MgAuAl<sub>3</sub> (Cmcm) | r²SCAN | E<sub>f</sub>: -0.21 eV atom⁻¹